At the GFN1-xTB (tight binding) level, orthorhombic Sn4CSi3 (Amm2) ((001) in-plane biaxial strain of -0.5%) shows a strain energy of 0.263 meV/atom and an average in-plane stress (tensile positive) of -0.343 GPa.
At the PET-MAD-S 1.6 (machine-learned potential) level, orthorhombic BaLa2O4 (barium lanthanum oxide) (Cmcm) (+1.5% uniaxial strain parallel to [100]) shows a strain energy of 2.052 meV/atom and a uniaxial normal stress (compression negative) of 2.338 GPa.